## InGaZnO4 (amorphous, low density, 5.24 g/cm³), Zn atom (bonded to 4 O; 2.60 Å from the defect) at interstitial H (charge +1; as a hydroxyl; nearest metals Zn at 2.6 Å, Zn at 2.6 Å, In at 2.8 Å, In at 2.9 Å and Ga at 3.2 Å)
r²SCAN results
remark: such values missed their lab check; a learned potential made the glass
quadrupole coupling C_Q of ⁶⁷Zn: -18.7 MHz
field-gradient asymmetry η: 0.76